Task: estimate the r2SCAN meta-GGA result for monoclinic Ti4Co5Ir3 (Pm, No. 6).
Answer: calculated band gap 0.0 eV

Task: estimate the BEEF-vdW result for the (100) face of tetragonal U2Rh2In (P4/mbm, No. 127) (7.5 Å thin film).
Answer: work function 3.4 eV

Task: estimate the HSE06+D3(BJ) result for substitutional Sb on the Te site (SbTe) (4-fold site) in monoclinic TaTe2Br2 (C2/m, No. 12) (1 in every 16 substituted) (remark: doubtful: it includes the strain energy of another functional's geometry).
Answer: substitution energy 0.9 eV

Q: What does PBEsol+SOC give for the (001) face of tetragonal LiUN2 (I41/amd, No. 141) (11.0 Å thin film)?
A: The magnetic moment is 0.2 μB/atom.

Task: estimate the DFT (PBEsol) result for substitutional Ge on the C site (GeC) in rhombohedral Sc2C3N6 (R-3c, No. 167) (1 in every 12 substituted).
Answer: substitution energy 2.6 eV

Q: What does r2SCAN meta-GGA give for the (110) face of tetragonal WMo2Cr (P4/mmm, No. 123) (8.7 Å thin film)?
A: The surface energy is 3.2 J/m2.

Q: What does HSE06 hybrid DFT give for substitutional Cd on the Ga site (CdGa) (site 1 of 3) in triclinic InGa6Sb7 (P1, No. 1) (1 in every 12 substituted) (remark: doubtful: the cell isn't fully relaxed)?
A: The substitution energy is 0.8 eV.

Task: estimate the r2SCAN+SOC result for orthorhombic SrLaPd2As2 (Imm2, No. 44).
Answer: calculated band gap 0.0 eV

Q: What does r2SCAN meta-GGA give for a neutral Cu vacancy in Pt9Cu2Ga (P4/mmm) (48-atom cell)?
A: The density of states within about 0.4 eV of the Fermi level is 0.769 states/eV per atom.

Task: estimate the r2SCAN meta-GGA result for orthorhombic AlIn3NPAs2 (Pmm2, No. 25).
Answer: formation energy -0.3 eV/atom

Task: estimate the DFT (PBEsol) result for substitutional Ti on the Gd site (TiGd) in rhombohedral GdNiO3 (R-3c, No. 167) (1 in every 8 substituted).
Answer: lattice constant a 5.329 Å, lattice constant c 12.64 Å, mean distance from the doped site to its 3 nearest neighbours 1.960 Å and change in volume per atom -0.063 %

Task: estimate the DFT (PBEsol) result for the (100) face of orthorhombic Cu2SnTe3 (Imm2, No. 44) (8.6 Å thin film).
Answer: work function 5.0 eV

Q: What does DFT-LDA give for the (11-20) face of hexagonal Mg2NiSi (P63/mmc, No. 194) (4.1 Å thin film) (remark: doubtful: it includes the strain energy of another functional's geometry)?
A: The surface energy is 1.2 J/m2.

Q: What does r2SCAN meta-GGA give for the (10-10) surface of ScPd6Sn2 (P-62m) (19.4 Å film)?
A: The mean distance to the nearest neighbour is 2.666 Å, the distance between the film's outermost nuclei is 17.37 Å and the shortest distance between two atoms is 2.607 Å.

Q: What does PET-OMAD-S (machine-learned potential) give for tetragonal Mg2Y3In (P4/mmm, No. 123)?
A: The elastic constant C44 is 42.75 GPa, the Poisson's ratio (Hill average) is 0.307, the longitudinal speed of sound in a polycrystal is 4.018 km/s, the transverse speed of sound in a polycrystal is 2.122 km/s and the elastic Debye temperature is 238.0 K.

Task: estimate the PBEsol+DMFT result for monoclinic Hf2Ti2N3 (C2/m, No. 12).
Answer: largest lasting moment of a d shell in the paramagnet 0.100 μB, largest instantaneous moment of a d shell 1.500 μB and mass enhancement of the quasiparticles 1.111